[GGA-PBEsol] TaGaP (P-62m), +1.5% uniaxial strain along [0001]: density of electronic states g(E) within roughly 0.2 eV on either side of the Fermi level = 0.481 states/eV per atom, strain energy per atom = 1.156 meV per atom, applied uniaxial stress (σ > 0 for tension) = 1.766 GPa
[GGA-PBEsol] AuGaTe2 (P-3m1): density of electronic states g(E) within roughly 0.2 eV on either side of the Fermi level = 0.429 states/eV per atom, average Fermi velocity = 7.576 10⁵ m/s